formula & space group & system & method & remark & result \\
\hline
HgCdSe$_{2}$ & P$\bar{4}$m2, no. 115 & (001) biaxial strain, ε = -4.5% & Stillinger-Weber (force field) & - & strain energy 29.66 meV/atom; average in-plane normal stress (+ tensile, − compressive) -3.912 GPa \\
InY$_{2}$N$_{3}$ & P$\bar{3}$m1, no. 164 & +2% uniaxial strain parallel to [0001] & DFT-LDA & - & strain energy 4.800 meV/atom; tension-positive uniaxial stress 5.928 GPa \\
zinc-blende InSb & F-43m & -2% uniaxial strain along [110] & MACE-MPA-0 (machine-learned potential) & - & strain energy 2.197 meV/atom; tension-positive uniaxial stress -0.993 GPa \\
AlInSb2 & P-4m2 & -0.75% uniaxial strain along [001] & DFT-LDA & - & strain energy 0.249 meV/atom; tension-positive uniaxial stress -0.331 GPa \\
Pb$_{4}$TeSe$_{3}$ & Pm$\bar{3}$m, no. 221 & -3.6% uniaxial strain parallel to [111] & optB86b-vdW & - & strain energy 5.053 meV/atom; tension-positive uniaxial stress -1.336 GPa \\
TaLi$_{2}$AsO$_{6}$ & R3, no. 146 & (0001) biaxial strain, ε = +1.2% & PET-OMat-S (machine-learned potential) & - & strain energy 2.163 meV/atom; average in-plane normal stress (+ tensile, − compressive) 2.957 GPa \\
GeSi$_{14}$C & P3m1, no. 156 & +1.6% uniaxial strain parallel to [11$\bar{2}$0] & GFN1-xTB (tight binding) & doubtful: the cells may differ in a second way, such as a distortion that only some of them made, so their differences needn't come from the stated change & strain energy 0.728 meV/atom; tension-positive uniaxial stress 1.448 GPa \\
MoSi2-type Al$_{2}$Os & - & (001) biaxial strain, ε = +0.8% & GGA-PBEsol & - & strain energy 2.141 meV/atom; average in-plane normal stress (+ tensile, − compressive) 3.076 GPa \\
Pt3Fe & P4/mmm & +0.8% uniaxial strain along [100] & PET-OMat-S (machine-learned potential) & - & strain energy 0.432 meV/atom; tension-positive uniaxial stress 1.161 GPa \\
Sn4SeTe3 & P4/mmm & -1.5% biaxial strain in the (001) plane & GGA-PBE & doubtful & strain energy 5.826 meV/atom \\
SiC$_{3}$ & P$\bar{4}$m2, no. 115 & (001) biaxial strain, ε = +1.5% & GGA-PBEsol & - & strain energy 6.367 meV/atom; average in-plane normal stress (+ tensile, − compressive) 8.808 GPa \\
zinc-blende CdTe & F$\bar{4}$3m, no. 216 & -1% uniaxial strain parallel to [001] & GGA-PBE & - & strain energy 0.225 meV/atom; tension-positive uniaxial stress -0.192 GPa \\
Co$_{6}$MoTi & P$\bar{6}$m2, no. 187 & (0001)-plane biaxial strain: +2.4%, cell clamped out of plane & EAM (force field) & - & strain energy 15.70 meV/atom; average in-plane normal stress (+ tensile, − compressive) 8.057 GPa \\
Janus SnSSe & P3m1, no. 156 & (0001) biaxial strain, ε = +1% & PBE+D3(BJ) & - & strain energy 1.878 meV/atom; average in-plane normal stress (+ tensile, − compressive) 1.234 GPa \\
2H-GaSb & - & (0001)-plane biaxial strain: +1%, cell clamped out of plane & r²SCAN & - & strain energy 2.059 meV/atom; average in-plane normal stress (+ tensile, − compressive) 1.332 GPa \\
WZn$_{6}$TeN$_{8}$ & Pm, no. 6 & -1.2% uniaxial strain parallel to [001] & SevenNet-l3i5 (machine-learned potential) & - & strain energy 0.858 meV/atom; tension-positive uniaxial stress -1.774 GPa \\
Hg$_{2}$BaAs$_{2}$ & I4/mmm, no. 139 & uniaxial strain ∥ [110]: +2.4%, transverse dimensions constant & PET-OMAD-S (machine-learned potential) & - & strain energy 2.718 meV/atom; tension-positive uniaxial stress 1.341 GPa \\
FeCuI$_{4}$ & Cm, no. 8 & (001) biaxial strain, ε = -3% & DFT-LDA & doubtful & strain energy 11.77 meV/atom; average in-plane normal stress (+ tensile, − compressive) -2.515 GPa \\
Ruddlesden–Popper Ti$_{3}$La$_{2}$Li$_{2}$O$_{10}$ & - & (110) biaxial strain, ε = +2% & PET-OMat-S (machine-learned potential) & - & strain energy 6.639 meV/atom; average in-plane normal stress (+ tensile, − compressive) 4.407 GPa \\
GaInN$_{2}$ & P$\bar{4}$m2, no. 115 & +1.8% [110]/[001] shear strain & GFN1-xTB (tight binding) & - & strain energy 0.772 meV/atom; stress in shear 0.911 GPa \\
copper cadmium titanium sulfide Cu$_{2}$CdTiS$_{4}$ & #121 & -2.25% (110) biaxial strain, out-of-plane dimension fixed & GGA-PBEsol & - & strain energy 11.73 meV/atom; average in-plane normal stress (+ tensile, − compressive) -4.485 GPa \\
demicheleite-(Cl) (BiSCl) & - & +4.5% uniaxial strain parallel to [001] & PET-OMat-S+D3(BJ) (machine-learned potential) & - & strain energy 1.483 meV/atom; tension-positive uniaxial stress 0.383 GPa \\
MoSSe & Cm, no. 8 & (100) biaxial strain, ε = +1% & SevenNet-l3i5+D3(BJ) (machine-learned potential) & - & strain energy 2.560 meV/atom; average in-plane normal stress (+ tensile, − compressive) 2.152 GPa \\
Pb3ZrTi2O9 & Pmm2 & +2% biaxial strain in the (100) plane & GGA-PBEsol & - & strain energy 4.930 meV/atom; average in-plane normal stress (+ tensile, − compressive) 3.092 GPa \\